Simulation summary

According to r2SCAN, Bi4 C14 Cs2 Ni3 (space group P6/m) (remark: the magnetic order is undecided) has a net magnetization of 0.08 μ_B/atom.
At the r2SCAN level, Bi1 K1 Na11 Nb3 O16 (space group P1) shows a cell volume per atom of 12.8 A^3/atom.